Computed values

r²SCAN+rVV10 predicts that α-PbO2-type TiO2 with 1 Sc and 1 V both substituting for Ti per 8 formula units (most stable configuration found, fully relaxed cell, P1 symmetry) (remark: not checked against measurements; the α-PbO2-type cell's phonons weren't tested) has a smallest lattice constant of 4.564 Å, a second-longest lattice constant of 4.892 Å, a length of the longest cell axis of 5.530 Å, a V/Z of 30.86 Å^3 and a largest atomic shift from an ideal position of 0.22 Å.
r²SCAN+rVV10 predicts that the 16-formula-unit anatase TiO2 cell containing 1 substitutional Sr_Ti and 2 interstitial H_i (most stable configuration found, fully relaxed cell, C2 symmetry) (remark: not checked against measurements) has a smallest lattice constant of 3.767 Å, a second-longest lattice constant of 3.767 Å, a length of the longest cell axis of 10.063 Å, a V/Z of 35.71 Å^3 and a largest atomic shift from an ideal position of 0.87 Å.
r²SCAN+rVV10 gives anatase-phase TiO2 in which 2 La and 1 W replace Ti atoms in a cell of 8 formula units (most stable configuration found, fully relaxed cell, P1 symmetry) (remark: not checked against measurements; the anatase cell is probably only metastable; the anatase cell is partly reconstructed) a smallest lattice constant of 3.796 Å, a second-longest lattice constant of 3.929 Å, a length of the longest cell axis of 10.830 Å, a V/Z of 39.65 Å^3 and a largest atomic shift from an ideal position of 1.34 Å.
r²SCAN+rVV10 predicts that defect-pyrochlore-structured CaZrO3 (stress-free, space group Fd-3m) (remark: not checked against measurements; the defect-pyrochlore cell is probably only metastable; the defect-pyrochlore cell's phonons weren't tested) has a smallest lattice constant of 10.459 Å, a second-longest lattice constant of 10.459 Å, a length of the longest cell axis of 10.459 Å, a V/Z of 71.51 Å^3 and a largest atomic shift from an ideal position of 0.31 Å.
r²SCAN+rVV10 predicts that wurtzite MgO with 2 Be for Mg in 16 formula units (cell relaxed to zero stress, most favorable configuration found, in space group Pm) (remark: not checked against measurements; the wurtzite cell's phonons weren't tested) has a smallest lattice constant of 3.372 Å, a second-longest lattice constant of 3.390 Å, a length of the longest cell axis of 4.218 Å, a V/Z of 20.84 Å^3 and a largest atomic shift from an ideal position of 0.45 Å.
r²SCAN+rVV10 predicts that anatase-phase TiO2 in which 4 Ga and 4 Sb replace Ti atoms in a cell of 8 formula units (lowest in energy of the arrangements tried, relaxed to σij = 0, P2/c space group) (remark: not checked against measurements) has a smallest lattice constant of 3.881 Å, a second-longest lattice constant of 3.881 Å, a length of the longest cell axis of 9.567 Å, a V/Z of 36.02 Å^3 and a largest atomic shift from an ideal position of 0.08 Å.
r²SCAN+rVV10 gives the anatase polymorph of TiO2 with 1 O-site vacancy and substitution of 1 Ti by Mg per 16 formula units (cell relaxed to zero stress, most favorable configuration found, in space group Pm) (remark: not checked against measurements) a smallest lattice constant of 3.765 Å, a second-longest lattice constant of 3.794 Å, a length of the longest cell axis of 9.660 Å, a V/Z of 34.50 Å^3 and a largest atomic shift from an ideal position of 0.64 Å.
r²SCAN+rVV10 predicts that TiO2 (brookite, 8 f.u.) with Ga-for-Ti substitution (×2) and O vacancy (×1) (most stable configuration found, fully relaxed cell, P1 symmetry) (remark: not checked against measurements; the brookite cell's phonons weren't tested) has a smallest lattice constant of 5.154 Å, a second-longest lattice constant of 5.496 Å, a length of the longest cell axis of 9.241 Å, a V/Z of 32.69 Å^3 and a largest atomic shift from an ideal position of 1.89 Å.
r²SCAN+rVV10 gives α-PbO2-type TiO2 co-doped with 1 La on Ti sites and 1 Cl on O sites in 8 formula units (most stable configuration found, fully relaxed cell, P1 symmetry) (remark: not checked against measurements; the α-PbO2-type cell is partly reconstructed; the α-PbO2-type cell's phonons weren't tested) a smallest lattice constant of 4.884 Å, a second-longest lattice constant of 5.012 Å, a length of the longest cell axis of 5.666 Å, a V/Z of 34.52 Å^3 and a largest atomic shift from an ideal position of 0.95 Å.
r²SCAN+rVV10 gives α-PbO2-type TiO2 with 1 Lu for Ti and 1 F for O in 8 formula units (lowest arrangement found, stress-free, space group P1) (remark: not checked against measurements; the α-PbO2-type cell's phonons weren't tested) a smallest lattice constant of 4.616 Å, a second-longest lattice constant of 4.951 Å, a length of the longest cell axis of 5.531 Å, a V/Z of 31.59 Å^3 and a largest atomic shift from an ideal position of 0.27 Å.
r²SCAN+rVV10 predicts that α-PbO2-type TiO2 with 2 Sc and 1 Mo both substituting for Ti per 8 formula units (most stable configuration found, fully relaxed cell, P1 symmetry) (remark: not checked against measurements; the α-PbO2-type cell's phonons weren't tested) has a smallest lattice constant of 4.635 Å, a second-longest lattice constant of 4.961 Å, a length of the longest cell axis of 5.559 Å, a V/Z of 31.95 Å^3 and a largest atomic shift from an ideal position of 0.28 Å.
r²SCAN+rVV10 predicts that baddeleyite-type TiO2 with 6 Hf for Ti in 8 formula units (one special quasirandom structure, stress-free, space group P1) (remark: not checked against measurements; the baddeleyite-type cell's phonons weren't tested) has a smallest lattice constant of 5.019 Å, a second-longest lattice constant of 5.114 Å, a length of the longest cell axis of 5.193 Å, a V/Z of 32.88 Å^3 and a largest atomic shift from an ideal position of 0.16 Å.
r²SCAN+rVV10 gives α-PbO2-type TiO2 with 2 N for O and 1 O vacancy in 16 formula units (most stable configuration found, fully relaxed cell, P1 symmetry) (remark: not checked against measurements; the α-PbO2-type cell's phonons weren't tested) a smallest lattice constant of 4.550 Å, a second-longest lattice constant of 4.908 Å, a length of the longest cell axis of 5.505 Å, a V/Z of 30.73 Å^3 and a largest atomic shift from an ideal position of 0.35 Å.
r²SCAN+rVV10 gives a brookite cell of 8 TiO2 units with cerium on 2 of its titanium sites (one quasi-random cell, stress-free, space group Pc) (remark: not checked against measurements; the brookite cell's phonons weren't tested) a smallest lattice constant of 5.298 Å, a second-longest lattice constant of 5.622 Å, a length of the longest cell axis of 9.692 Å, a V/Z of 36.08 Å^3 and a largest atomic shift from an ideal position of 0.36 Å.
r²SCAN+rVV10 gives an anatase TiO2 supercell of 8 formula units with 2 Ti replaced by Sr and 2 O vacancies (lowest in energy of the arrangements tried, relaxed to σij = 0, P-1 space group) (remark: not checked against measurements; the anatase cell is probably only metastable; the anatase cell is partly reconstructed) a smallest lattice constant of 3.695 Å, a second-longest lattice constant of 3.913 Å, a length of the longest cell axis of 10.850 Å, a V/Z of 38.93 Å^3 and a largest atomic shift from an ideal position of 1.41 Å.
r²SCAN+rVV10 predicts that anatase-phase TiO2 in which 1 Nd and 1 Ta replace Ti atoms in a cell of 8 formula units (most stable configuration found, fully relaxed cell, P1 symmetry) (remark: not checked against measurements) has a smallest lattice constant of 3.768 Å, a second-longest lattice constant of 3.810 Å, a length of the longest cell axis of 10.397 Å, a V/Z of 37.30 Å^3 and a largest atomic shift from an ideal position of 0.73 Å.
r²SCAN+rVV10 predicts that anatase-phase TiO2 in which 2 Zn and 4 Ta replace Ti atoms in a cell of 12 formula units (lowest in energy of the arrangements tried, relaxed to σij = 0, P-1 space group) (remark: not checked against measurements) has a smallest lattice constant of 3.810 Å, a second-longest lattice constant of 3.811 Å, a length of the longest cell axis of 9.902 Å, a V/Z of 35.95 Å^3 and a largest atomic shift from an ideal position of 0.17 Å.
r²SCAN+rVV10 predicts that NaTaO3 (ilmenite type) (space group R-3, zero stress) (remark: not checked against measurements; the ilmenite-type cell's phonons weren't tested) has a smallest lattice constant of 5.322 Å, a second-longest lattice constant of 5.322 Å, a length of the longest cell axis of 15.410 Å, a V/Z of 63.01 Å^3 and a largest atomic shift from an ideal position of 0.06 Å.
r²SCAN+rVV10 gives baddeleyite-type TiO2 with 2 Zr for Ti in 8 formula units (one special quasirandom structure, stress-free, space group P1) (remark: not checked against measurements; the baddeleyite-type cell's phonons weren't tested) a smallest lattice constant of 4.879 Å, a second-longest lattice constant of 4.960 Å, a length of the longest cell axis of 5.101 Å, a V/Z of 30.45 Å^3 and a largest atomic shift from an ideal position of 0.12 Å.
r²SCAN+rVV10 predicts that brookite TiO2 with 2 Ca for Ti and 2 O vacancies in 8 formula units (most stable configuration found, fully relaxed cell, P21 symmetry) (remark: not checked against measurements; the brookite cell is probably only metastable; the brookite cell is partly reconstructed; the brookite cell's phonons weren't tested) has a smallest lattice constant of 5.231 Å, a second-longest lattice constant of 5.390 Å, a length of the longest cell axis of 10.644 Å, a V/Z of 36.70 Å^3 and a largest atomic shift from an ideal position of 1.39 Å.
r²SCAN+rVV10 gives α-PbO2-type TiO2 with 1 Y and 1 Ta both substituting for Ti per 16 formula units (most stable configuration found, fully relaxed cell, P1 symmetry) (remark: not checked against measurements; the α-PbO2-type cell's phonons weren't tested) a smallest lattice constant of 4.599 Å, a second-longest lattice constant of 4.935 Å, a length of the longest cell axis of 5.527 Å, a V/Z of 31.35 Å^3 and a largest atomic shift from an ideal position of 0.35 Å.
r²SCAN+rVV10 predicts that α-PbO2-type TiO2 co-doped with 1 Ga on Ti sites and 1 Cl on O sites in 8 formula units (most stable configuration found, fully relaxed cell, P1 symmetry) (remark: not checked against measurements; the α-PbO2-type cell's phonons weren't tested) has a smallest lattice constant of 4.610 Å, a second-longest lattice constant of 4.945 Å, a length of the longest cell axis of 5.607 Å, a V/Z of 31.90 Å^3 and a largest atomic shift from an ideal position of 0.35 Å.
r²SCAN+rVV10 predicts that baddeleyite-type TiO2 with 4 Zr for Ti in 8 formula units (one quasi-random cell, stress-free, space group P1) (remark: not checked against measurements; functionals give different forms of the baddeleyite-type cell; the baddeleyite-type cell's phonons weren't tested) has a smallest lattice constant of 4.910 Å, a second-longest lattice constant of 4.997 Å, a length of the longest cell axis of 5.371 Å, a V/Z of 32.79 Å^3 and a largest atomic shift from an ideal position of 0.52 Å.
r²SCAN+rVV10 predicts that anatase GeO2 (stress-free, space group I41/amd) (remark: not checked against measurements) has a smallest lattice constant of 3.705 Å, a second-longest lattice constant of 3.705 Å, a length of the longest cell axis of 9.021 Å, a V/Z of 30.96 Å^3 and a largest atomic shift from an ideal position of 0.00 Å.
r²SCAN+rVV10 gives anatase-phase TiO2 in which 1 Er and 1 Ta replace Ti atoms in a cell of 8 formula units (most stable configuration found, fully relaxed cell, P1 symmetry) (remark: not checked against measurements) a smallest lattice constant of 3.788 Å, a second-longest lattice constant of 3.842 Å, a length of the longest cell axis of 10.027 Å, a V/Z of 36.48 Å^3 and a largest atomic shift from an ideal position of 0.48 Å.
r²SCAN+rVV10 predicts that α-PbO2-type TiO2 with 2 Nd for Ti and 1 O vacancy in 12 formula units (lowest arrangement found, stress-free, space group P1) (remark: not checked against measurements; the α-PbO2-type cell is partly reconstructed; the α-PbO2-type cell's phonons weren't tested) has a smallest lattice constant of 4.982 Å, a second-longest lattice constant of 5.178 Å, a length of the longest cell axis of 5.390 Å, a V/Z of 33.78 Å^3 and a largest atomic shift from an ideal position of 1.37 Å.
r²SCAN+rVV10 predicts that the 8-formula-unit anatase TiO2 supercell with 5 Sn substituted for Ti (one special quasirandom structure, stress-free, space group P2) (remark: not checked against measurements) has a smallest lattice constant of 3.895 Å, a second-longest lattice constant of 3.895 Å, a length of the longest cell axis of 10.099 Å, a V/Z of 38.30 Å^3 and a largest atomic shift from an ideal position of 0.13 Å.
r²SCAN+rVV10 gives anatase-phase TiO2 in which 2 Ga and 1 Mo replace Ti atoms in a cell of 8 formula units (most stable of the configurations tested, unstressed, monoclinic Cm) (remark: not checked against measurements) a smallest lattice constant of 3.760 Å, a second-longest lattice constant of 3.776 Å, a length of the longest cell axis of 9.649 Å, a V/Z of 34.24 Å^3 and a largest atomic shift from an ideal position of 0.09 Å.
r²SCAN+rVV10 gives α-PbO2-type TiO2 with 2 Ga and 2 Sb both substituting for Ti per 8 formula units (lowest in energy of the arrangements tried, relaxed to σij = 0, C2/c space group) (remark: not checked against measurements; the α-PbO2-type cell's phonons weren't tested) a smallest lattice constant of 4.531 Å, a second-longest lattice constant of 4.961 Å, a length of the longest cell axis of 5.532 Å, a V/Z of 31.08 Å^3 and a largest atomic shift from an ideal position of 0.10 Å.
r²SCAN+rVV10 gives barium- and fluorine-doped TiO2 anatase (1 Ba in place of titanium and 2 F in place of oxygen in 8 formula units) (lowest in energy of the arrangements tried, relaxed to σij = 0, P-42m space group) (remark: not checked against measurements) a smallest lattice constant of 3.798 Å, a second-longest lattice constant of 3.798 Å, a length of the longest cell axis of 10.672 Å, a V/Z of 38.49 Å^3 and a largest atomic shift from an ideal position of 0.99 Å.
r²SCAN+rVV10 predicts that α-PbO2-type TiO2 with 1 Al for Ti and 1 P for Ti in 8 formula units (lowest arrangement found, stress-free, space group C2) (remark: not checked against measurements; the α-PbO2-type cell's phonons weren't tested) has a smallest lattice constant of 4.452 Å, a second-longest lattice constant of 4.798 Å, a length of the longest cell axis of 5.361 Å, a V/Z of 28.63 Å^3 and a largest atomic shift from an ideal position of 0.23 Å.
r²SCAN+rVV10 gives 4H hexagonal LaLuO3 (stress-free, space group P31c) (remark: not checked against measurements; the 4H hexagonal cell is probably only metastable; the 4H hexagonal cell's phonons weren't tested) a smallest lattice constant of 5.872 Å, a second-longest lattice constant of 5.872 Å, a length of the longest cell axis of 10.359 Å, a V/Z of 77.34 Å^3 and a largest atomic shift from an ideal position of 1.07 Å.